DFT results

compound  symmetry  case  functional  remark  result
tetragonal MnIr8  I4/mmm, No. 139  neutral interstitial N (N_i), 27 atoms per supercell  HSE03  -  electronic DOS in a window of about ±0.4 eV centered on the Fermi energy 0.651 states/eV per atom; near-E_F spin polarization 15.25 %; M_tot per cell 3.051 μ_B; maximum atom-resolved spin moment 3.817 μ_B
Ca3TaNb3N8  R-3m  -  r2SCAN  -  electronic DOS in a window of about ±0.4 eV centered on the Fermi energy 0.243 states/eV per atom
trigonal Ti2W3C2N3  P3m1, No. 156  -  r2SCAN  -  electronic DOS in a window of about ±0.4 eV centered on the Fermi energy 0.295 states/eV per atom; near-E_F spin polarization -11.20 %; maximum atom-resolved spin moment 0.534 μ_B
tetragonal LaCuZnGa2  I-4m2, No. 119  Ni incorporated on the Cu sublattice (Ni_Cu), 1 in every 5 substituted  HSE06  -  electronic DOS in a window of about ±0.4 eV centered on the Fermi energy 0.371 states/eV per atom
rhombohedral Co2Pt3Ni2  R3m, No. 160  Au incorporated on the Pt sublattice (Au_Pt) (next to 3 Ni and 9 Pt), Au doping level: 8.33%  r2SCAN  -  electronic DOS in a window of about ±0.4 eV centered on the Fermi energy 0.913 states/eV per atom; near-E_F spin polarization -65.95 %; M_tot per cell 24.44 μ_B; maximum atom-resolved spin moment 2.030 μ_B
Hf2MnIr  Fm-3m  neutral Hf vacancy, 32-atom cell  r2SCAN+rVV10  -  electronic DOS in a window of about ±0.4 eV centered on the Fermi energy 0.670 states/eV per atom
orthorhombic Mg2PdGa8  Cmmm, No. 65  Pb incorporated on the Ga sublattice (Pb_Ga) (site 1 of 3), 1 in every 24 substituted  r2SCAN  doubtful: it relaxed to a cell whose proportions differ from the given one's by over 8%  electronic DOS in a window of about ±0.4 eV centered on the Fermi energy 0.311 states/eV per atom
monoclinic La2CoGe2  C2/m, No. 12  neutral La-site vacancy (V_La) (8-fold site), 30 atoms per supercell  PBEsol  -  electronic DOS in a window of about ±0.4 eV centered on the Fermi energy 0.894 states/eV per atom
monoclinic Pt6Ge3Si  C2/m, No. 12  Pd incorporated on the Pt sublattice (Pd_Pt) (next to 3 Ge, 5 Pt and 2 Si), 1 in every 18 substituted  LDA (VWN)  -  electronic DOS in a window of about ±0.4 eV centered on the Fermi energy 0.360 states/eV per atom
TiCu2Al  Fm-3m  -  r2SCAN+rVV10  -  electronic DOS in a window of about ±0.4 eV centered on the Fermi energy 0.402 states/eV per atom
MgPd2Ga  P4/mmm  -  mBEEF  -  electronic DOS in a window of about ±0.4 eV centered on the Fermi energy 0.391 states/eV per atom
orthorhombic CaAg2In5  Immm, No. 71  Zn incorporated on the Ag sublattice (Zn_Ag), 1 in every 6 substituted  HSE06  -  electronic DOS in a window of about ±0.4 eV centered on the Fermi energy 0.273 states/eV per atom
Sc2C  P-3m1  Au substituting for Sc, 1 in 18  PBEsol  -  electronic DOS in a window of about ±0.4 eV centered on the Fermi energy 0.740 states/eV per atom
TaPbSeS  C2/m  -  PBEsol  -  electronic DOS in a window of about ±0.4 eV centered on the Fermi energy 0.362 states/eV per atom; ΔE_mix vs. P63/mmc TaPbSe2 and P63/mmc TaPbS2 4.782 meV/atom
rhombohedral Y8Bi3SbTe4  R-3m, No. 166  Se incorporated on the Te sublattice (Se_Te) (site 1 of 2), 1 in every 8 substituted  r2SCAN+D3(BJ)  -  electronic DOS in a window of about ±0.4 eV centered on the Fermi energy 0.399 states/eV per atom
double perovskite Cs2NaYbCl6  -  Ca incorporated on the Na sublattice (Ca_Na), 1 in every 4 substituted  PBEsol  doubtful  electronic DOS in a window of about ±0.4 eV centered on the Fermi energy 1.868 states/eV per atom